First-principles data

N$_5$Nb$_2$TaZr$_2$ in R3m | PET-MAD-S 1.6 (machine-learned potential) (remark: without LO-TO splitting) | top optical phonon: 568 cm⁻¹
N$_2$ScY in P4/mmm | LAK | hole mass (harmonic mean over directions): 0.381 m_e
B1 ClLi, at p = 4.5 GPa | GW (G₀W₀@PBE) | calculated band gap: 9.55 eV [expt.: ClLi (NaCl structure, Fm-3m) at ambient pressure: band gap 9.4 eV]
MgZnSi2O6 in Pmc21 | HSE06@PBE | calculated smallest direct gap: 6.375 eV
In8P3As5 in Pm, +1% biaxial strain in the (001) plane | r²SCAN | longest distance from As to its first shell of neighbours: 2.660 Å | strain normal to the (001) plane: -0.572 %
Co$_2$FeP$_2$W in Pmc2$_1$ | MACE-MPA-0 (machine-learned potential) | shear modulus (Hill average): 98.78 GPa | Young's modulus (Hill average): 256.9 GPa
MoNbS$_8$W$_2$ in P3m1, at p = 1 GPa | PBE+D3(BJ) | volume: 17.3 Å³ per atom
In2Al3P5 in Imm2, +1% biaxial strain in the (100) plane | GGA-PBEsol | lowest optical phonon at the zone centre (negative if imaginary): 61.76 cm⁻¹
MoReS2Te2 in Imm2, -1.5% biaxial strain in the (001) plane | GGA-PBE | density of states within about 0.4 eV of the Fermi level: 0.384 states/eV per atom | energy relative to the unstrained cell: 3.007 meV/atom | mean in-plane stress, positive in tension: -1.437 GPa
La2FeScO6 in R-3 | CHGNet 0.3.0 (machine-learned potential) (remark: not the ground state) | lowest optical phonon at the zone centre (negative if imaginary): -57.79 cm⁻¹
Ag$_2$CuSn in Pm, (001)-plane biaxial strain: -1.2% | GGA-PBEsol | density of states within about 0.2 eV of the Fermi level: 0.259 states/eV per atom | mean in-plane stress, positive in tension: -1.202 GPa
AuAg2I3 in Cmcm | GGA-PBEsol | calculated smallest direct gap: 0.182 eV